DFT results

formula & method & remark & result \\
\hline
TaSi$_{2}$ (10$\bar{1}$0)/IrO$_{2}$ (110) interface & r2SCAN+rVV10 & - & interfacial work of separation 3.83 J/m2; closest atomic contact across the interface 1.71 Å; contact potential difference Φ(TaSi$_{2}$) − Φ(IrO$_{2}$) -2.26 eV \\
trigonal Pr$_{2}$O$_{3}$ (0001)/BAs (111)B interface & r2SCAN+rVV10 & - & interfacial work of separation 1.33 J/m2; closest atomic contact across the interface 1.34 Å; interface dipole potential -1.74 eV \\
Pm-3m YbPd(110) on Fd-3m Ge(110) & r2SCAN+rVV10 & this method failed a lab check: work of separation & interfacial work of separation 2.34 J/m2 \\
I41/amd WB(001) on I4/mmm Y2BiO2(103) & r2SCAN+rVV10 & - & interfacial work of separation 1.86 J/m2; closest atomic contact across the interface 2.11 Å; contact potential difference Φ(WB) − Φ(Y$_{2}$BiO$_{2}$) 0.896 eV \\
Pm-3n V3Si(111) on P63/mmc MoS2(0001) & r2SCAN+rVV10 & this method failed a lab check: work of separation & interfacial work of separation 1.89 J/m2 \\
R-3m Bi2Te3(0001) on P63mc ZnS(0001)A [4H polytype] & r2SCAN+rVV10 & - & interfacial work of separation 0.242 J/m2; closest atomic contact across the interface 2.51 Å; interface dipole potential -0.152 eV \\
Ge$_{2}$ON$_{2}$ (110)/LaN (100) interface & r2SCAN+rVV10 & - & interfacial work of separation 2.49 J/m2; closest atomic contact across the interface 1.88 Å; interface dipole potential 2.58 eV \\
NbSe$_{2}$ (0001)/Bi$_{2}$O$_{2}$Se (101) interface & r2SCAN+rVV10 & this method failed a lab check: work of separation & interfacial work of separation 0.436 J/m2 \\